Compound & Symmetry & Case & Method & Density of states N(E) averaged over approximately EF ± 0.2 eV [states/eV per atom] \\
\hline
Mg3La4Ge & P4/mmm & (110) surface, 13.9 Å film & r2SCAN & 0.872 \\
V3Rh2 & I4/mmm & (110) surface plane, 8.3 Å film & HSE06 & 0.918 \\
Mg3Y3RhPd2 & P-62m & (10-10) surface plane, 12.6 Å film & optPBE-vdW & 0.726 \\
Ti8Si & I4/mmm & (100) surface plane, 8.6 Å film & N12 & 1.379 \\
SrMg4 & I4/m & - & vdW-DF3-opt2 & 0.504 \\
scandium(I) chloride & R-3m & atomically thin sheet, 2 layers & rVV10 & 1.851 \\
TiPt5 & Cmmm & (100) surface plane, 3.9 Å film & AM05 & 0.655 \\
TiNiAl2 & - & (001)-oriented slab, about 12 Å thick (on the ordered crystal's own axes), with Ag for the outermost Al & rMS-RPBEl & 0.536 \\
V2Mo & - & (110)-oriented slab, about 11 Å thick, with Si for the outermost V & r2SCAN & 0.687 \\
NbNiAl2 & I-4m2 & (100) surface, 3.8 Å film & MS1 & 0.489 \\
Mg2Pd3Sb & P-3m1 & (11-20) surface plane, 9.1 Å film & r2SCAN & 0.328 \\
IrRh2Pt & P4/mmm & (110) surface plane, 5.7 Å film & TM & 1.443 \\
Ti2Nb3Ru5 & - & (100) film, about 13 Å thick ({211} on the underlying cubic axes), with Al for the outermost Ru & PBEsol & 0.622 \\
Heusler ZrNi2Ga & - & (110) surface plane, 10.7 Å film & r²SCAN+SOC & 0.617 \\
ZrCuGa & P-6m2 & (11-20) surface plane, 10.4 Å film & LDA & 0.726 \\
MoRh3Zn2 & P4/mmm & (101) surface, 8.2 Å film & HSE06 & 0.482 \\